{"compound": "NiCuZn2 intermetallic", "space_group": "P4/mmm, no. 123", "method": "r²SCAN", "bulk modulus B0 [GPa]": 149}
{"compound": "Zn2InGaO5", "space_group": "R3m", "method": "r²SCAN", "shear modulus μ [GPa]": 56, "elastic modulus [GPa]": 151}
{"compound": "Ba2PdGa intermetallic", "space_group": "R3m, no. 160", "method": "r2SCAN+rVV10", "volume [Å^3/atom]": 38}
{"compound": "Ag2GeSe2S", "space_group": "Cmc21", "method": "r2SCAN+rVV10", "shear modulus μ [GPa]": 13, "elastic modulus [GPa]": 35}